We ran r²SCAN+D3(BJ)-ATM on Hg substituting for Al in delafossite CuAlO2 [R-3m] (1 in 7) (remark: doubtful: it includes the strain energy of another functional's geometry) and found that its energy of substitution is 9.37 eV.
We ran rev-vdW-DF2 on Sr substituting for Cd in CdAs2 [I4122] (1 in 16) (remark: doubtful: it includes the strain energy of another functional's geometry) and found that its energy of substitution is -1.61 eV.
We ran GAM on an In_Cu center (site 1 of 2) in strontium copper oxide (Sr2Cu3O5) [Cmmm, #65] (site fraction 1/12) (remark: doubtful: it includes the strain energy of another functional's geometry) and found that its energy of substitution is -1.33 eV.
We ran HSE06 hybrid DFT on a Pd_Pt center in intermetallic BaSrPt [F-43m, #216] (site fraction 1/8) (remark: doubtful: it includes the strain energy of another functional's geometry) and found that its energy of substitution is 0.58 eV.
When an Au_Ti center (7-fold site) in titanium boride (Ti3B4) [C2/m, #12] (site fraction 1/15) is calculated with DFT (PBEsol), the energy of substitution is 2.65 eV.
We ran r2SCAN meta-GGA on Ga substituting for Ge (site 1 of 2) in La8Ge5Bi [I-4] (1 in 10) and found that its energy of substitution is 0.97 eV.
When a F_O center (5-fold site) in rubidium lithium chromium oxide (RbLiCrO4) [P63, #173] (site fraction 1/24) is calculated with DFT (PBEsol), the energy of substitution is -0.19 eV.
When a Si_Ge center in tantalum digermanide [P3212, #153] (site fraction 1/18) is calculated with PET-OMat-S (machine-learned potential), the energy of substitution is -0.24 eV.
When a Pd_Ge center in thortveitite-type scandium pyrogermanate (site fraction 1/6) is calculated with SevenNet-l3i5 (machine-learned potential), the energy of substitution is 5.62 eV.
When a Si_P center (site 1 of 3) in Ga4Al2P3As3 [Pm, #6] (site fraction 1/6) is calculated with r2SCAN meta-GGA, the energy of substitution is 2.22 eV.
When a Ga_Zn center (site 2 of 4) in cadmium mercury zinc telluride (Cd3HgZn4Te8) [R3m, #160] (site fraction 1/12) is calculated with DFT-LDA (remark: doubtful: it includes the strain energy of another functional's geometry), the energy of substitution is 0.94 eV.
We ran r2SCAN meta-GGA on a Ga_Pb center in lead titanium oxide (Pb2Ti3O8) [P-1, #2] (site fraction 1/4) and found that its energy of substitution is 0.46 eV.
When a Si_Ga center (site 1 of 3) in indium gallium antimonide (In2Ga5Sb7) [I-4m2, #119] (site fraction 1/10) is calculated with r2SCAN meta-GGA (remark: doubtful), the energy of substitution is 1.43 eV.
We ran r²SCAN+D3(BJ) on C substituting for Se in skippenite (Bi2Se2Te) [R-3m] (1 in 14) and found that its energy of substitution is 5.57 eV.
We ran optB88-vdW on a Ni_Al center in Nb2AlC MAX phase (site fraction 1/8) (remark: doubtful: it includes the strain energy of another functional's geometry) and found that its energy of substitution is 1.46 eV.
When C substituting for B in Sc2Rh4Cu2B [I4/mmm] (1 in 4) is calculated with SevenNet-l3i5 (machine-learned potential), the energy of substitution is 1.36 eV.
We ran SevenNet-l3i5 (machine-learned potential) on Ga substituting for Al (site 1 of 4) in AgAl7 [R-3m] (1 in 28) and found that its energy of substitution is 0.01 eV.
We ran HSE06 hybrid DFT on a Mn_Mg center (next to 4 Ir, 4 Mg and 3 Si) in magnesium iridium zinc silicide (Mg3Ir2ZnSi2) [P3m1, #156] (site fraction 1/12) (remark: doubtful: it includes the strain energy of another functional's geometry) and found that its energy of substitution is 0.26 eV.
We ran DFT (PBEsol) on a Cr_V center (next to 4 Ti and 4 V) in intermetallic TiV2Ir [F-43m, #216] (site fraction 1/16) and found that its energy of substitution is 0.08 eV.
We ran PET-OMat-S (machine-learned potential) on a Cd_Hg center in magnesium mercury telluride (MgHgTe2) [Pmn21, #31] (site fraction 1/8) and found that its energy of substitution is -0.63 eV.
We ran r2SCAN meta-GGA on a Pt_Hg center in mercury molybdenum oxide (Hg2Mo2O7) [P2/c, #13] (site fraction 1/8) and found that its energy of substitution is 1.33 eV.
We ran r2SCAN meta-GGA on a Ti_Sc center in scandium cadmium selenide (Sc2CdSe4) [I41/amd, #141] (site fraction 1/8) and found that its energy of substitution is 1.76 eV.
We ran PET-OMAD-S (machine-learned potential) on Ag substituting for Pd in TaPdCu4 [F-43m] (1 in 4) and found that its energy of substitution is 1.08 eV.
When Zn substituting for In in MgRh3In2 [P-3m1] (1 in 12) is calculated with PET-OMat-S (machine-learned potential), the energy of substitution is 0.30 eV.
We ran SevenNet-0+D3(BJ) (machine-learned potential) on a Na_Sr center in strontium scandium titanium oxide (SrSc2TiO6) [Pmn21, #31] (site fraction 1/4) and found that its energy of substitution is 3.29 eV.
We ran MACE-MPA-0 (machine-learned potential) on a Ca_Sb center in permingeatite (Cu3SbSe4) (site fraction 1/4) and found that its energy of substitution is -2.21 eV.
When Si substituting for O (4-fold site) in PbO2 [Pnma] (1 in 16) is calculated with DFT (PBEsol), the energy of substitution is -3.82 eV.
We ran optPBE-vdW on a Br_Te center in 1T-silicon ditelluride (site fraction 1/18) and found that its energy of substitution is -1.22 eV.
We ran DFT (PBEsol) on a Mn_Cd center (next to 3 S and 3 Se) in PbCd4S3Se2 [C2/m, #12] (site fraction 1/12) and found that its energy of substitution is 0.51 eV.
When Sc substituting for Nb (5-fold site) in Ba2Nb5O9 [P4/mmm] (1 in 10) is calculated with HSE06 hybrid DFT, the energy of substitution is -2.03 eV.
We ran r²SCAN+D3(BJ) on a P_Te center (site 6 of 7) in Zr3TiSeTe7 [P3m1, #156] (site fraction 1/21) and found that its energy of substitution is 0.77 eV.
We ran HSE06 hybrid DFT on a Cd_Cu center in copper indium hafnium selenide (CuInHfSe4) [Imma, #74] (site fraction 1/4) (remark: doubtful: it includes the strain energy of another functional's geometry) and found that its energy of substitution is 0.05 eV.